First-principles data

According to DD-r²SCAN, a defect pair of lithium incorporated on the zinc sublattice and tungsten incorporated on the indium sublattice (LiZn–WIn) in ZnGaInO₄ (P2/m) (with its cations ordered, in its lowest form at each charge) (remark: the supercell may bias an open shell's anisotropy; not checked against measurements) has a slope of the defect formation energy versus biaxial strain in the (001) plane (tensile positive) for charge state 0 of 39 meV/% and a formation energy change per unit tensile strain under [100] uniaxial stress, defect charge 0 of -7 meV/%. At the DFT (PBEsol) level, Ag at the coincidence interface of Cu(111) with bcc Ta(110) (one solute atom per 0.78 nm², matched at 14:10 surface cells, rotated by 10.2°, Ta strained by 3.1% and -2.7%) (remark: the same calculation in r2SCAN missed its lab check; an idealized interface, with no sites tried inside the Ta; the conductor would break within itself first) shows a Rice-Wang change in work of separation per solute atom, solute on the Cu fracture surface (negative if embrittling) of -0.37 eV. According to harmonic transition-state theory on RPBE//rev-vdW-DF2, the dissociation of adsorbed O₂ into 2 O adatoms on Rh(111) at a Cp coverage of 1.3 nm⁻² (1.57 nm² cell) (remark: any barrier to entering the layer is left out) has a common logarithm of the reaction probability per surface collision from the gas phase at 300 °C, layer blocking not included of 0.0. According to HISS, a Ga dangling bond (backed by three N) near the interface of Si3N4 on the polar faces of GaN (0.6 Å into the GaN from interface 1, the Ga face, (0001), of GaN against Si3N4, total charge 0, reaction: Ga-H + HF → Ga-F + H2) (remark: one path at one site in one model; the start is hardly a minimum; not checked against measurements) has an energy barrier from the initial state to the transition state of 0.03 eV and a reaction energy ΔE_r (E_FS − E_IS) of -0.93 eV. At the r²SCAN+rVV10 level, a lone W adatom on an Zn-doped W(110) surface (1/4 of top-layer sites substituted) (remark: the added element's arrangement is assumed) shows a d(ad–W), shortest, most stable site of 2.44 Å, an adatom height at the lowest-energy site, relative to the outermost atom of the clean surface of 1.56 Å, a q_Bader at the most stable adsorption site of -0.20 e and a magnitude of the adatom's Hirshfeld magnetic moment (spin only) at the lowest-energy site of 0.00 Bohr magnetons. At the r²SCAN on r²SCAN+rVV10 geometries level, a surface Ni atom (bonded to H, 6 Al and 4 Ni, and to B of the adsorbate; 0.1 Å below the adsorbate-free surface's top heavy atom) beside intact adsorbed BH3 on clean (110) surface of NiAl (coverage 1.08 per nm²) shows an initial-state Bader charge of Ni (no core hole) of -1.26 e and a Bader charge on Ni in the core-hole state, including the charge of the hole of -0.52 e. According to HSE06-D3(BJ)//r²SCAN+rVV10, the reaction O-H* + O-Hf(MeCp)2(OMe)* → (O)2Hf(MeCp)2* + MeOH (later ligand exchange; following O-H* + Hf(MeCp)2Me(OMe) → O-Hf(MeCp)2(OMe)* + CH4; the grafted Hf is bonded to one O of the surface) on hydroxylated monoclinic HfO2(-111), with 2.3 terminal OH and 2.3 bridging OH per nm² (1.31 nm² cell) (remark: r2SCAN+rVV10 missed its lab check on barriers; other bonds change too) has an activation barrier of 1.36 eV, a reverse barrier from the adsorbed products of 0.01 eV and a maximum uphill energy along the full pathway through desorption, from any state to any later one of 1.91 eV. According to LC-ωPBE-D3(BJ)/SMD//B3LYP-D4, H₃PO₄ attack on a Si(OH)₂F-OSiH₃ cluster representing SiO₂ with Si–O bond rupture in aqueous medium (3 further explicit waters, etchant at 1 mol/L, associative path) (remark: this method missed its lab check) has a maximum Gibbs energy rise from the reactants or any minimum to a later transition state at 25 °C of 69.2 kJ/mol and a decadic logarithm of the Eyring–Polanyi rate per bond in s⁻¹ at 25 °C with etchant at 1 mol dm⁻³ of 0.7. At the PBE0-D3(BJ) level, the gas-phase reaction Ge(OtBu)4 + H2O → Ge(OH)(OtBu)3 + tBuOH shows an imaginary frequency of the transition state (absolute value) of 718 1/cm, an O···H separation in the TS structure for the bond undergoing scission of 1.280 Å, a Ge···O separation in the TS structure for the bond undergoing scission of 1.951 Å, a forming O-H bond length in the transition state of 1.128 Å and a forming Ge-O bond length in the transition state of 2.039 Å. At the RPBE ΔSCF on r²SCAN+rVV10 geometries level, a C atom (bonded to 3 H and C; one of 4 alike) of intact adsorbed SiH2(NEt2)2 on bare C54-TiSi2(001) (coverage 0.64 per nm²) (remark: its lab check passed, but had no case like this; the thin slab distorts; the surface is metastable, as it has a lower form; partly dissociated, with a bond stretched by over 18%) shows a C 1s binding energy (referenced to the Fermi level, calibrated to one measured line) of 284.99 eV. According to r²SCAN+rVV10, the reaction S(surface) + 1/2 O2(g) → O(surface) + 1/2 S2(g) on monolayer MoS2, after replacing 2.9 S per nm² by O (1.40 nm² cell) (remark: not checked against measurements) has a cumulative average reaction energy up to this coverage, starting from zero of -0.50 eV. At the rev-vdW-DF2 level, Al adatom layer on Al/Rh-terminated RhAl(110) (1.01 nm² cell) (remark: lies above a mixture of thinner and denser layers in rev-vdW-DF2) shows a work function Φ at 5.9 nm⁻² of 4.49 eV, a mean net charge per adsorbate from Bader analysis, coverage 5.9 per nm² of 0.69 e, a work function Φ at 7.9 nm⁻² of 4.49 eV, a mean net charge per adsorbate from Bader analysis, coverage 7.9 per nm² of 0.51 e, a work function Φ at 9.9 nm⁻² of 4.29 eV and a mean net charge per adsorbate from Bader analysis, coverage 9.9 per nm² of 0.44 e. According to rev-vdW-DF2//r²SCAN+rVV10, the reaction O-MoOCl3* + H2S → O-MoOCl2(SH)* + HCl (co-reactant's ligand exchange; following O-H* + MoOCl4 → O-MoOCl3* + HCl; the grafted Mo is bonded to one O of the surface) on α-cristobalite SiO₂(101) terminated by 4.9 non-geminal single silanol groups per nm² (1.63 nm² cell) (remark: not checked against measurements) has a pre-reaction adsorption energy, negative when bound of -0.45 eV, an energy change on going from the separated reactants to the separated products of 0.22 eV, a reaction energy from separated reactants to separated products, best site found of 0.17 eV, a reaction energy excluding product desorption (separated reactants to adsorbed products) of -0.07 eV and an energy of desorption of the gaseous product of 0.29 eV. According to rev-vdW-DF2//r²SCAN+rVV10, the reaction OH* + H2 → H* + H2O on TiN(111), with a full layer of O in the places of the next N, and H on one O in three (0.93 nm² cell) (remark: not checked against measurements) has an energy of the adsorbed products relative to the separated reactants of 0.94 eV, a ΔE_r for non-interacting reactants going to non-interacting products of 1.53 eV and an energy required to desorb the gaseous product of 0.59 eV. According to HISS, oxygen vacancy near the a-SiO₂/a-InGaZnO₄ interface (2.2 Å into the amorphous InGaZnO4 from interface 2, total charge 0, reaction: the O vacancy + H2 → 2 H on its cations) (remark: one path at one site in one model; not checked against measurements) has an energy change from the isolated neutral site and gaseous H₂ to the initial state of 0.65 eV and a transition-state energy, E_TS, with the bare neutral site and H₂ in the gas phase as the energy zero of 1.58 eV. At the r²SCAN+rVV10 level, ZnO (wurtzite), Mg content 4.17% of cation sites (stress-free, one quasi-random Zn46Mg2O48 cell) (remark: not checked against measurements) shows a static k value perpendicular to the c-axis at fixed strain of 8.51 and an ε_zz (static, z ∥ c) at constant strain of 9.32. At the rev-vdW-DF2 level, Y adsorbed on free-standing single-layer 2H-WS₂ (remark: the same atoms are lower as another defect; such values missed their lab check) shows a (+/0) donor level above the valence band of 1.07 eV, a (+/0) donor level below the conduction band of 0.79 eV, a (+1/0) charge transition level relative to the vacuum level of -4.85 eV, a (0/-) acceptor level above the valence band of 2.20 eV, a (0/-) acceptor level below the conduction band of -0.33 eV and a (0/-1) charge transition level relative to the vacuum level of -3.73 eV. At the r²SCAN+rVV10 level, one Mo atom on free-standing pristine monolayer 1T-TiS2 (remark: this method missed its lab check) shows an E_b at the lowest-energy site, relative to the free atom (positive = bound) of 4.56 eV, an energy at the penetration transition state, referenced to the free atom of -2.75 eV, a formation energy at the most stable site, referenced to bulk Mo of 1.44 eV and an energy change on moving one Mo atom from the bulk to the transition state for crossing the sheet of 3.25 eV. At the B3LYP-D4/C-PCM level, the second transition state for Si–Ge bond breaking in SiGe etching by liquid water (cluster model SiH(GeH₃)F-GeH₃) (3 further explicit waters, in pure water, associative path; at this point: Si-Ge breaks) shows a silicon–germanium separation along the bond to the leaving group of 3.473 Å and an imaginary-mode frequency ν_i (magnitude) of 62 1/cm. According to LAK on r²SCAN geometries, an H atom (of a hydroxyl; nearest O at 1.004 and 1.61 Å; its O has Ga at 1.89 Å (which has 5 O), Ga at 1.90 Å (5 O)) at interstitial H (charge +1; as a hydroxyl; nearest metals Zn at 2.4 Å, Ga at 2.6 Å, Ga at 2.6 Å, Zn at 2.8 Å and Zn at 2.8 Å) in amorphous Ga-Zn oxide (Ga:Zn = 5:1) (remark: such values missed their lab check, which had only other elements; a learned potential made the glass) has a C_Q(²H) of 0.176 MHz and an EFG tensor asymmetry of 0.12. According to ωB97M-V/C-PCM//B3LYP-D4 with no outer waters and a literature proton hydration energy, the aqueous half-reaction [Ru(H2PO4)(H2O)5]²⁺ + e⁻ ⇌ [Ru(H2PO4)(H2O)5]⁺ (ligand, in any protonation state: phosphate) (remark: the same calculation in ωB97M-V/SMD missed its lab check) has an E° vs SHE of 1.15 V. At the transition-state theory with Eckart tunneling on ωB97M-V//ωB97X-D3(BJ) level, the protolysis reaction WF₆(g) + CH₃CH(CH₃)OH(g) → W(CH₃CH(CH₃)O)F₅(g) + HF(g) (remark: this method missed its lab check on rates) shows a log10 k at 100 °C (high-pressure limit, k in cm³ molecule⁻¹ s⁻¹) of -22.0, a log10 k at 200 °C (high-pressure limit, k in cm³ molecule⁻¹ s⁻¹) of -20.6, a log10 k at 300 °C (high-pressure limit, k in cm³ molecule⁻¹ s⁻¹) of -19.6 and a log10 k at 400 °C (high-pressure limit, k in cm³ molecule⁻¹ s⁻¹) of -18.9. According to rev-vdW-DF2, NH₃(ads) on Ir(111) (1.2 CH3C5H4/nm² preadsorbed) (1.61 nm² cell) has a shortest N-Ir distance (adsorbate N, surface Ir) of 2.15 Å and a maximum N-H bond length within the adsorbate of 1.03 Å. At the transition-state theory on rev-vdW-DF2//r²SCAN+rVV10 level, the reaction HfCp(NMe2)3 → C11H22HfN3* + H* (by C-H scission; HfCp(NMe2)3 = (cyclopentadienyl)tris(dimethylamido)hafnium) at a full inhibitor layer of 1,3-dimethylimidazol-2-ylidene (bound by IMe → C5H7N2* + ½ H2; 3.8 per nm²), less one molecule per cell, on bare Ru(0001) (1.57 nm² cell, gas at 10 Pa) (remark: not checked against measurements; a product has no bond to the surface, and might desorb; assumes that the H is carried off; with estimated vibrations) shows a log10 of the net turnover frequency in s⁻¹ at 150 °C, neglecting competing reactions of -12.7, a log10 of the net turnover frequency in s⁻¹ at 250 °C, neglecting competing reactions of -11.6 and a log10 of the net turnover frequency in s⁻¹ at 350 °C, neglecting competing reactions of -10.9.